Computed values

| crystal | space group | functional | density of states within about 0.2 eV of the Fermi level [states/eV per atom] | shear modulus (Hill average) [GPa] | Young's modulus (Hill average) [GPa] | elastic constant C11 [GPa] | elastic constant C12 [GPa] | elastic constant C44 [GPa] |
|---|---|---|---|---|---|---|---|---|
| PtBa3N | Pm-3m, cubic | GGA-PBEsol | 0.592 | 16.89 | 44.50 | 76.78 | 22.47 | 12.17 |